Computed values

| compound | symmetry | case | method | remark | result |
|---|---|---|---|---|---|
| amorphous indium gallium zinc oxide with an atomic ratio of In:Ga:Zn = 3:2:1 | - | O atom (bonded to 1 In, 1 Ga and 1 Zn; 3.47 Å from the defect) at an O vacancy holding two H (charge +2; as one H on metal and a hydroxyl; the missing O was bonded to 2 In and 1 Zn; nearest metals In at 1.9 Å, Zn at 2.3 Å, In at 2.6 Å, Ga at 2.9 Å and Ga at 3.3 Å) | HSE06 on r2SCAN geometries | such values missed their lab check; a learned potential made the glass | quadrupole coupling C_Q of ¹⁷O 3.56 MHz |
| polar orthorhombic (Pca21) Hf0.5Zr0.5O2 with Gd on 6.25% of the cation sites and compensating vacancies on 1.56% of the O sites | - | clamped to the polar phase's (001) plane at -2% biaxial strain, in its own lowest orientation, one quasi-random Hf15Zr15Gd2O63 cell | r2SCAN+rVV10 | not checked against measurements | shortest edge of the pseudocubic cell 4.957 Å; middle edge of the pseudocubic cell 5.163 Å; longest edge of the pseudocubic cell 5.290 Å |
| Mo_Al in Al(111) (site depth 2.4 Å) | - | - | RPBE on rescaled rev-vdW-DF2 geometries | the same calculation in rev-vdW-DF2 missed its lab check on pure metals | substitution energy (Mo taken from solid Mo, Al returned to solid Al) -0.48 eV; segregation energy (from the like site 4.7 Å deep, negative if this site is favored) 0.39 eV |
| gas-phase dissociative electron attachment e⁻ + InMe2(NCO) → InMe2 + NCO⁻ | - | - | CCSD(T)//ωB97X-D3(BJ) | not checked against measurements | thermochemical threshold energy at 0 K 0.66 eV |
| amorphous SiOCN with 11% H (modelled as Si40O40N18C10H14) | - | one NO molecule, at one cell's lowest site, centred 2.69 Å from the nearest atom of the undisturbed glass, closest contact N to H 2.44 Å | rev-vdW-DF2 on r2SCAN+rVV10 geometries | not checked against measurements; the glass is a bond-switching model; the search can miss sites where the gas takes an electron or reacts | solution energy (from the free gas, negative if bound) -0.37 eV |
| amorphous indium gallium zinc oxide with an atomic ratio of In:Ga:Zn = 2:1:1 | - | Zn atom (bonded to 4 O; 3.90 Å from the defect) at an O vacancy (charge 0; the missing O was bonded to 2 In and 2 Zn; nearest metals Zn at 1.6 Å, Zn at 1.9 Å, In at 2.1 Å, In at 2.5 Å and Ga at 3.4 Å) | r²SCAN | not checked against measurements; a learned potential made the glass; with the core hole its sign may differ | initial-state Zn 1s binding-energy shift (relative to its element's mean in the defect-free film) -0.26 eV; initial-state Zn 1s binding-energy shift (relative to the same atom without the defect) -0.01 eV |
| monoclinic ZrO$_2$($\bar{1}$11) fluorinated to 18.0 F atoms/nm² | - | surface F atom (bonded to 3 Zr; 1.5 Å below the surface's top heavy atom; one of 3 alike) | r2SCAN on r2SCAN+rVV10 geometries | the surface is metastable, as it has a lower form | Bader charge of F (ground state) -0.75 e; Bader charge of F (with the core hole, counting its charge) -0.03 e |
| Si(111), with one H on each top Si atom | - | etch step (*Si)SiF3 + HF(g) + H2O(g) → *SiH + H2O(g) + SiF4(g) (HF breaking the last Si-Si back bond, with H2O as the proton's relay; once the site has reacted with 2 HF), 1.15 nm² cell | RPBE//r2SCAN+rVV10 | not checked against measurements; the product probably lies well above its usual form | reaction energy (from the separated reactants to the separated products) -1.29 eV |
| gadolinium-doped ZrO$_2$ in the polar Pca2_1 phase, Gd on 6.25% of cation sites with compensating V_O on 1.56% of O sites | - | (001) layer under equibiaxial strain of +2%, one Zr$_{30}$Gd$_2$O$_{63}$ special quasi-random cell, domain-wall-free switching with interchange of spacer and polar sublayers | GGA-PBEsol | not checked against measurements | switching barrier 13.2 meV per formula unit; energy of the reversed state relative to the start, with the dopants left in place -1.4 meV per formula unit; spontaneous polarization (half the charge switched along c) 41.6 μC/cm² |
| W in place of one Si atom 4.4 Å below the Co/Si-terminated CoSi(100) surface | - | - | BEEF-vdW on rescaled rev-vdW-DF2 geometries | the same calculation in rev-vdW-DF2 missed its lab check on pure metals; the clean slab may be magnetic | substitution energy (W taken from solid W, Si returned to solid Si) 2.17 eV |
| CCC(ads) → C2(ads) + C(ads) on Al-terminated Al$_3$Ti(110) | - | - | rev-vdW-DF2 | not checked against measurements | reaction energy (each species adsorbed separately) 1.58 eV |
| orthorhombic germanium selenide | - | Ga replacing Ge | r2SCAN+rVV10 with HSE06 band edges | a charge may not be stable; such peaks were too low in GaN; this method missed its lab check on levels | emission peak if radiative (electron capture at charge 0) 0.57 eV |
| SiH$_3$CH$_2$CHCH$_2$* ⟶ SiH$_2$CH$_2$CHCH$_2$* + H* at the Si-terminated (011) facet of RhSi (MnP structure type, lattice constants b < a < c) | - | - | harmonic transition-state theory on optB88-vdW//rev-vdW-DF2 | the same calculation in rev-vdW-DF2 missed its lab check on barriers; it probably has a faster way to split; the saddle is mainly another motion than the bond's breaking | log10 of the forward rate constant in s⁻¹ (200 °C) 10.2; log10 of the forward rate constant in s⁻¹ (300 °C) 10.6; log10 of the forward rate constant in s⁻¹ (400 °C) 10.9; log10 of the backward rate constant in s⁻¹ (300 °C, per site at unit coverages) 3.3; log10 of the reaction probability per collision from the gas (300 °C) 0.0 |
| NiAl | Pm-3m | Nb on Ni's site at the antiphase boundary on (110), with a shift of 1/2[1-11], after sliding sideways from the ideal structure | PBEsol on r2SCAN geometries | not checked against measurements | segregation energy (on the site nearest the fault plane, negative if bound) -0.537 eV |
| (CH3)2NNH2 adsorbed on Ru(0001) precovered with 1.9 (EtCp) per nm² | - | 1.59 nm² cell | rev-vdW-DF2 | - | shortest bond from adsorbate N to surface Ru 2.19 Å; longest C-N bond length within the adsorbate 1.48 Å; N-N bond length within the adsorbate 1.48 Å |
| Cl/Cu(110) with 16.7 Cl atoms nm⁻² adsorbed on the originally clean surface | - | 0.72 nm² supercell | r2SCAN+rVV10 | a rebuilt layer, which a real surface needn't reach; this method missed its lab check on level shifts | work function 5.65 eV; change in work function from the unmodified surface 1.10 eV |
| amorphous Ga-Zn oxide (Ga:Zn = 2:1) | - | O atom (bonded to 2 Ga and 1 Zn at 1.85 to 1.87 Å), defect-free, quenched sample 2 | r2SCAN with semicore states | such values missed their lab check; a learned potential made the glass | quadrupole coupling C_Q of ¹⁷O 4.92 MHz |
| wurtzite gallium nitride | - | interstitial Cr (Cr$_{i}$) diffusion, path: the lowest for long-range travel within one plane, charge +3 | GGA-PBEsol | not checked against measurements | migration barrier 1.93 eV; migration volume (positive if pressure raises the barrier) 5.4 Å³ |
| cubic iridium | Fm$\bar{3}$m | freestanding 1.16 nm thick membrane with (100) surface orientation, made, slab of 6 atomic layers, ordered H adlayer (6.7 atoms/nm²) on the top surface | r²SCAN | not checked against measurements | adsorption energy per H atom (against ½ H2, negative if bound, without zero-point energy) -0.75 eV |
| gas-phase reaction Si(CH3)3(OCH3) + SiH3OH → Si(CH3)3(OSiH3) + CH3OH | - | second reactant: a molecular model of a lone silanol, in its smallest model; surface modeled: silica | CCSD(T)//ωB97X-D3(BJ) | not checked against measurements | activation enthalpy at 298 K (from separated reactants, singlet path) 102.9 kJ/mol |
| gas-phase reaction Nb(OEt)5 → NbH(OEt)4 + MeCHO | - | - | ωB97M(2)//PBE0-D3(BJ) | not checked against measurements; the saddle lies below the separated products | activation enthalpy at 298 K (one step) 167.4 kJ/mol |
| gas-phase dissociative ionization e⁻ + Hacac → CH3C(OH)CHCO + CH3⁺ + 2 e⁻ | - | parent molecule: acetylacetone (enol) | ωB97M-V//ωB97X-D3(BJ) | - | thermochemical threshold energy at 0 K 13.54 eV |
| bare W(110) | - | reaction pyrrole → NC4H4* + H* (by N-H scission), 1.13 nm² cell, gas at 10 Pa | transition-state theory on rev-vdW-DF2//r2SCAN+rVV10 | this method missed its lab check on sticking probabilities; assumes that the H is carried off; with estimated vibrations | log10 of the net rate per site in s⁻¹, ignoring competing reactions (150 °C) 3.5; log10 of the net rate per site in s⁻¹, ignoring competing reactions (250 °C) 4.4; log10 of the net rate per site in s⁻¹, ignoring competing reactions (350 °C) 4.4; log10 of the net rate per site in s⁻¹, ignoring competing reactions (450 °C) 4.4 |
| gas-phase reaction LaEt3 + H2O → LaEt2(OH) + C2H6 | - | - | PBE0-D3(BJ) | not checked against measurements | reaction enthalpy at 298 K -182.6 kJ/mol; reaction entropy at 298 K and 1 bar 19 J/(mol K) |